Compound	Space group	Case	Theory	Remark	Result
As5In7Sb2	Cm, no. 8	Ge_As defect (site 1 of 5), 1-in-15 replacement	GGA-PBEsol	-	substitutional energy 1.00 eV
GeNi3PdSi3	R3, no. 146	Vac_Si^{0} defect, 32-atom host supercell	r2SCAN-L	doubtful: the average over energy may be far from the value at the Fermi level itself, and can even change the other way	average DOS within approximately ±0.4 eV of the Fermi level 0.392 states/eV per atom
Cl6In2KLa	R3, no. 146	Se_Cl defect (site 2 of 2), 1-in-18 replacement	GGA-PBEsol	-	substitutional energy 2.13 eV
As3Ga2In	P-4m2, no. 115	-	MS-B86bl	-	computed widest DOS gap near the Fermi level EF 0.218 eV; computed gap between the highest occupied and lowest unoccupied levels 0.218 eV
CdZn4Se4Te	R3m	(11-20) surface, 6.1 Å film	SOGGA	-	ionisation energy 5.52 eV
Al3Nb2Pd	P6_3/mmc, no. 194	-	GGA-PBEsol	-	average DOS within approximately ±0.4 eV of the Fermi level 0.440 states/eV per atom; Voigt–Reuss–Hill shear modulus 103.0 GPa; E_Hill 256.7 GPa; elastic modulus C11 300.7 GPa; elastic modulus C12 78.05 GPa; elastic modulus C13 111.9 GPa
Bi3In4SbSn4	P3m1, no. 156	-	SOGGA11	doubtful: it includes the strain energy of another functional's geometry	E_f -0.07 eV atom⁻¹
AgGa4Zn7	P-3m1, no. 164	Ag_Zn^{0} defect (site 2 of 4), 48-atom supercell, referenced to the pure elements	PET-OMat-S (machine-learned potential)	doubtful: it relaxed to a cell whose proportions differ from the given one's by over 8%	formation enthalpy -0.08 eV
MgSc5Ni4	P4/mmm	(101) surface, 12.4 Å film	r²SCAN	-	surface energy per unit area 1.75 J/m2
AlN2Sc	Pm, no. 6	Vac_N^{0} defect (site 1 of 8), 32-atom host supercell	r²SCAN	doubtful	net μ_spin per cell 0.125 μB; largest single-site spin moment (m_max) 0.017 μB
Sb3Se2	R-3m	Te substituting for Se, 1 in 14	r2SCAN+D3(BJ)	-	average DOS within approximately ±0.4 eV of the Fermi level 0.480 states/eV per atom
MgNNi	P4/mmm, no. 123	(1 1 0) surface plane, 6.6 Å slab	DFT-LDA	doubtful	magnetization M 0.04 μB per atom
Cu2F2H3KO8P2	C2/m, no. 12	Vac_H^{0} defect (2-fold site), 36-atom host supercell	r2SCAN+D3(BJ)-ATM	-	net μ_spin per cell 5 μB; largest single-site spin moment (m_max) 0.842 μB
Al8CoRh7	I4/mmm, no. 139	small pair separation	r²SCAN	-	average DOS within approximately ±0.4 eV of the Fermi level 0.322 states/eV per atom; pair interaction energy E_int (negative values indicate attraction) -0.043 eV
Pt2ScSrZn	I-4m2, no. 119	-	GGA-PBEsol	-	computed band gap Eg 0.00 eV
Ir2NiSc3	P4/mmm, no. 123	(1 0 1) surface plane, 12.0 Å slab	GGA-PBEsol	-	E_vac − EF 3.38 eV
Ti8Ge4AlSnPb2	C2/m	-	HSE12	doubtful: it relaxed to a cell whose proportions differ from the given one's by over 8%	average DOS within approximately ±0.4 eV of the Fermi level 0.323 states/eV per atom; enthalpy of mixing ΔH_mix from the P2/m end members Ti4Ge2SnPb and Ti4Ge2AlPb 3.939 meV atom⁻¹
TlSe-type InKS2	-	(1 0 0) surface plane, 15.4 Å slab	PET-OMAD-S (machine-learned potential)	-	surface energy per unit area 0.20 J/m2
F3FrMn	Pm-3m, no. 221	-	RS-DDH	-	computed widest DOS gap near the Fermi level EF 7.365 eV; computed gap between the highest occupied and lowest unoccupied levels 7.365 eV; largest single-site spin moment (m_max) 4.533 μB
ScHf3Al8	Cm	Ga substituting for Al (site 2 of 4), 1 in 24	optB88-vdW	-	average DOS within approximately ±0.4 eV of the Fermi level 0.364 states/eV per atom
InSnSr2	Fm-3m, no. 225	In_Sn^{0} defect, 32-atom host supercell	HSE	-	average DOS within approximately ±0.4 eV of the Fermi level 0.503 states/eV per atom
TaNb10	C2/m	-	GGA-PBEsol	-	average volume per atom 17.5 A^3/atom
HfS6Sn2	C2/m, no. 12	-	HSE06+D3(BJ)	-	optical transition energy (median) 6.417 eV
Al3Ga2In2N7	R3m, no. 160	Vac_N^{0} defect (site 4 of 7), 42-atom supercell, referenced to the pure elements	r2SCAN+rVV10	-	formation enthalpy 2.07 eV